HSE gives a neutral In vacancy in YSc2InN4 (I-4m2) (32-atom cell) (remark: doubtful) a total spin moment per cell of 0.252 μ_B and a maximum site-projected spin moment of 0.123 μ_B.
LDA gives O substituting for H (2-fold site) in K2MgH4 (I4/mmm) (under +3.6% of biaxial strain in the (001) plane, 12.5% O) a total spin moment per cell of 1 μ_B and a maximum site-projected spin moment of 0.150 μ_B.
GGA-PBE gives In incorporated on the Si sublattice (In(Si)) (site 6 of 8) in 24R-carborundum (R3m) (In doping level: 12.5%) (remark: doubtful) a total spin moment per cell of 0.210 μ_B and a maximum site-projected spin moment of 0.180 μ_B.
GGA-PBEsol predicts that In incorporated on the Si sublattice (In(Si)) (6-fold site) in Ge2SiN4 (R3m) (sublattice concentration 1/4) (remark: doubtful) has a total spin moment per cell of 0.487 μ_B and a maximum site-projected spin moment of 0.051 μ_B.
PBE+D3(BJ) gives C incorporated on the N sublattice (C(N)) in Al3NO3 (R-3m) (sublattice concentration 1/4) (remark: doubtful) a total spin moment per cell of 1 μ_B.
r²SCAN gives Al incorporated on the Ge sublattice (Al(Ge)) in Li2GeO3 (lithium metagermanate) (Cmc2_1) (sublattice concentration 1/6) a total spin moment per cell of 1 μ_B and a maximum site-projected spin moment of 0.369 μ_B.
optB88-vdW gives Bi incorporated on the Mg sublattice (Bi(Mg)) in MgZnCl4 (magnesium zinc chloride) (C2/m) (biaxial strain: +1.6%, strain plane: (100) ({0001} in the hexagonal basis), doping level: 1 in 6) a total spin moment per cell of 1 μ_B and a maximum site-projected spin moment of 0.431 μ_B.
HSEsol predicts that a neutral Cu interstitial (Cu(i)) in Ba2FeNbO6 (barium ferroniobate) (P4/mmm) (supercell of 30 atoms) (remark: not the ground state) has a total spin moment per cell of 14.24 μ_B and a maximum site-projected spin moment of 3.939 μ_B.
B3LYP predicts that Ge incorporated on the Al sublattice (Ge(Al)) in Cs2AgAlCl6 (cesium silver aluminum chloride) (Fm-3m) (sublattice concentration 1/4) (remark: doubtful) has a total spin moment per cell of 1 μ_B.
AM05 gives a neutral H interstitial (H(i)) in vacancy-ordered double perovskite cesium hexachlorostannate(IV) (Fm-3m) (supercell of 36 atoms) (remark: doubtful: the moment doesn't fit the electron count, so bands are partly filled on this k-mesh) a total spin moment per cell of 0.750 μ_B and a maximum site-projected spin moment of 0.243 μ_B.
r2SCAN+rVV10 predicts that a neutral Br-on-Pb antisite defect (Br(Pb)) (site 2 of 3) in PbBr2 (lead dibromide) (P3m1) (supercell of 36 atoms) has a total spin moment per cell of 0.999 μ_B and a maximum site-projected spin moment of 0.223 μ_B.
r²SCAN predicts that a neutral As interstitial (As(i)) in In3P2As (Pmm2) (supercell of 24 atoms) has a total spin moment per cell of 0.999 μ_B and a maximum site-projected spin moment of 0.250 μ_B.